When a neutral indium-on-aluminum antisite (In_Al) (site 1 of 2) in indium aluminum arsenide (In₃Al₂As₅) in R3m, rhombohedral (40-atom supercell, referenced to the pure elements) is calculated with GGA-PBEsol, the formation energy is 0.37 eV.
When a neutral phosphorus-site vacancy (V_P) in Al₂PAs in P3m1, trigonal (36-atom supercell, referenced to the pure elements) is calculated with DFT-LDA (remark: doubtful: it includes the strain energy of another functional's geometry), the formation energy is 4.26 eV.
When a neutral Na-on-Li antisite in NaLiTa2O6 in R3 (40-atom cell, from the pure elements) is calculated with GGA-PBE, the formation energy is 0.34 eV.
When a neutral palladium-site vacancy (V_Pd) in titanium iridium palladium silicide (Ti₂IrPdSi₄) in Pm, monoclinic (32-atom supercell, referenced to the pure elements) is calculated with PET-OMat-S (machine-learned potential), the formation energy is 1.71 eV.
We ran GGA-PBEsol on a neutral Be vacancy in MgBe2As2 in P-3m1 (45-atom cell, from the pure elements) and found that its formation energy is 1.05 eV.
When a neutral cadmium-site vacancy (V_Cd) in cubic RbCdF₃ in Pm3̄m, cubic (40-atom supercell, referenced to the pure elements) is calculated with GGA-PBE (remark: doubtful), the formation energy is 6.45 eV.
We ran r²SCAN+D3(BJ)-ATM on a neutral sulfur-on-tungsten antisite (S_W) in WVS₃Se in P3m1, trigonal (24-atom supercell, referenced to the pure elements) (remark: doubtful: it includes the strain energy of another functional's geometry) and found that its formation energy is 6.81 eV.
We ran vdW-DF2 on a neutral tungsten-on-selenium antisite (W_Se) (site 3 of 3) in WMoSe₃Te in P3m1, trigonal (24-atom supercell, referenced to the pure elements) (remark: doubtful: it includes the strain energy of another functional's geometry) and found that its formation energy is 4.58 eV.
When a neutral zirconium-site vacancy (V_Zr) (site 1 of 3) in hafnium zirconium sulfide (HfZr₃S₈) in P1, triclinic (24-atom supercell, referenced to the pure elements) is calculated with r²SCAN (remark: doubtful: it includes the strain energy of another functional's geometry), the formation energy is 8.17 eV.
We ran MACE-MPA-0+D3(BJ) (machine-learned potential) on a neutral Ag vacancy in AgCuIn2Se4 in I-4 (32-atom cell, from the pure elements) and found that its formation energy is 0.18 eV.
When a neutral indium-site vacancy (V_In) (site 2 of 2) in cubic In₂O₃ (indium-rich, 40 atoms/cell) is calculated with PET-OMat-S (machine-learned potential), the formation energy is 8.75 eV.
We ran r²SCAN+rVV10 on a neutral selenium-on-sulfur antisite (Se_S) (site 4 of 6) in Mo₄S₆TeSe in Cm, monoclinic (24-atom supercell, referenced to the pure elements) (remark: doubtful: it includes the strain energy of another functional's geometry) and found that its formation energy is 0.41 eV.
When a neutral nitrogen-site vacancy (V_N) (site 2 of 2) in beta-Ge₃N₄ (nitrogen-rich, 28 atoms/cell) is calculated with PBE+D3(BJ) (remark: doubtful: it includes the strain energy of another functional's geometry), the formation energy is 2.80 eV.
When a neutral magnesium-site vacancy (V_Mg) in wurtzite MgTe (tellurium-rich, 36 atoms/cell) is calculated with SevenNet-l3i5 (machine-learned potential), the formation energy is 0.48 eV.
When a neutral Sb vacancy in Mg6GaSb in Pmm2 (32-atom cell, from the pure elements) is calculated with r²SCAN, the formation energy is 1.25 eV.
We ran PET-OMAD-S+D3(BJ) (machine-learned potential) on a neutral tellurium-site vacancy (V_Te) in Ga₄TeSe₃ in P3m1, trigonal (32-atom supercell, referenced to the pure elements) and found that its formation energy is 1.78 eV.
We ran GGA-PBEsol on a neutral carbon-site vacancy (V_C) (site 4 of 4) in hafnium tantalum niobium carbide (Hf₂TaNbC₄) in C2/m, monoclinic (32-atom supercell, referenced to the pure elements) (remark: doubtful: it includes the strain energy of another functional's geometry) and found that its formation energy is 1.33 eV.
We ran PBE+D3(BJ) on a neutral tellurium-site vacancy (V_Te) (next to 1 Bi and 2 Sb) in BiSb₃Se₃Te₃ in Pm, monoclinic (40-atom supercell, referenced to the pure elements) (remark: doubtful) and found that its formation energy is 1.56 eV.
When a neutral nitrogen-site vacancy (V_N) (next to 3 Hf and 3 Zr) in hafnium zirconium nitride (Hf₃Zr₂N₅) in C2/m, monoclinic (30-atom supercell, referenced to the pure elements) is calculated with PET-OMAD-S (machine-learned potential), the formation energy is 3.33 eV.
We ran GGA-PBE on a neutral lithium interstitial defect (Liᵢ) in indium gallium nitride (In₂Ga₃N₅) in R3m, rhombohedral (30-atom supercell, referenced to the pure elements) (remark: doubtful: it includes the strain energy of another functional's geometry) and found that its formation energy is 0.63 eV.
When a neutral zirconium-on-tantalum antisite (Zr_Ta) (site 2 of 2) in zirconium tantalum carbide (ZrTa₄C₅) in R3̄m, rhombohedral (40-atom supercell, referenced to the pure elements) is calculated with r²SCAN, the formation energy is -0.58 eV.
We ran r²SCAN on a neutral Si vacancy (next to 3 Ge and 1 Si) in SnGe2Si2 in Cm (30-atom cell, from the pure elements) (remark: doubtful: it includes the strain energy of another functional's geometry) and found that its formation energy is 2.32 eV.
We ran r²SCAN on a neutral lithium interstitial defect (Liᵢ) in 2H-SiC in P6₃mc, hexagonal (in-plane strain: +1.5% biaxial, plane: (0001), cell size: 36 atoms, μ_C at the C-rich limit) (remark: doubtful: it includes the strain energy of another functional's geometry) and found that its formation energy is 3.19 eV.
When a neutral platinum-site vacancy (V_Pt) in orthorhombic PtSi in Pnma, orthorhombic (silicon-rich, 32 atoms/cell) is calculated with GGA-PBE, the formation energy is 0.33 eV.
When a neutral aluminum-site vacancy (V_Al) in thorium aluminum hydride (Th₂AlH₄) in I4/mcm, tetragonal (42-atom supercell, referenced to the pure elements) is calculated with GGA-PBEsol, the formation energy is 1.86 eV.
We ran r²SCAN+D3(BJ) on a neutral zinc-site vacancy (V_Zn) (site 3 of 4) in magnesium zinc oxide (MgZn₄O₅) in Cm, monoclinic (30-atom supercell, referenced to the pure elements) (remark: doubtful: it includes the strain energy of another functional's geometry) and found that its formation energy is 6.35 eV.
We ran PET-OMat-S (machine-learned potential) on a neutral carbon-site vacancy (V_C) (site 1 of 5) in aluminum hafnium zirconium carbide (Al₄HfZrC₅) in R3m, rhombohedral (33-atom supercell, referenced to the pure elements) and found that its formation energy is 0.89 eV.
When a neutral nitrogen-site vacancy (V_N) in γ-Si₃N₄ in Fd3̄m, cubic (nitrogen-rich, 28 atoms/cell) is calculated with SevenNet-0 (machine-learned potential), the formation energy is 5.51 eV.
When a neutral tin-site vacancy (V_Sn) (site 2 of 3) in Sn₃SiGe₄ in Cm, monoclinic (32-atom supercell, referenced to the pure elements) is calculated with PET-OMat-S (machine-learned potential), the formation energy is 1.94 eV.
We ran PET-OMat-S+D3(BJ) (machine-learned potential) on a neutral aluminum-on-indium antisite (Al_In) in InAlAsSb in R3m, rhombohedral (28-atom supercell, referenced to the pure elements) and found that its formation energy is -0.24 eV.
We ran PET-MAD-S 1.6 (machine-learned potential) on a neutral ruthenium-site vacancy (V_Ru) in rutile RuO₂ (ruthenium-rich, 24 atoms/cell) and found that its formation energy is 4.01 eV.
When a neutral phosphorus-site vacancy (V_P) in In₂AlPAs₂ in Cm, monoclinic (30-atom supercell, referenced to the pure elements) is calculated with LAK (remark: doubtful: it includes the strain energy of another functional's geometry), the formation energy is 3.43 eV.